First-principles data

## fibrous red P [P-1]
r2SCAN+rVV10 results
gap slope with pressure: -216 meV/GPa
calculated gap slope with log volume: 2.91 eV
calculated least direct gap slope with log volume: 2.96 eV
hydrostatic bulk modulus: 13.5 GPa
measured: P (red): bulk modulus 10.9 GPa (298 K)

## Ca2CrVO6 [P21/c]
r2SCAN+U results
gap slope with pressure: -10.1 meV/GPa
calculated gap slope with log volume: 1.93 eV
calculated least direct gap slope with log volume: 0.93 eV
log moment slope with log volume: 0.30
hydrostatic bulk modulus: 192 GPa

## Ba₅Si₂N₆ [No. 19]
DFT-r2SCAN results
gap slope with pressure: 40.5 meV/GPa
calculated gap slope with log volume: -2.72 eV
calculated least direct gap slope with log volume: -3.43 eV
hydrostatic bulk modulus: 67.2 GPa

## AgPdRhO₄ [No. 74]
DFT-r2SCAN results
gap slope with pressure: 5.4 meV/GPa
calculated gap slope with log volume: -0.88 eV
calculated least direct gap slope with log volume: -0.59 eV
hydrostatic bulk modulus: 165 GPa